Computed values

Compound & Case & Functional & Remark & Zero-point energy change on sublimation [kJ mol⁻¹] \\
\hline
sublimation Al2(C8H15N2)2(Et)4(s) → Al2(C8H15N2)2(Et)4(g) (C8H15N2 has SMILES CCC(C)N=C1CCC[N-]1) & P21/c molecular crystal with 2 formula units in the primitive unit cell & rev-vdW-DF2 & this method missed its lab check on differences between like compounds & -2.6 \\
sublimation 2 Pr(C2H12B2N)3(s) → Pr2B12C12H72N6(g) (C2H12B2N has SMILES [BH3-][N+]([BH3-])(C)C) & one-dimensional polymer, space group P21/c, primitive-cell Z = 4 & rev-vdW-DF2 & this method missed its lab check on differences between like compounds & -2.1 \\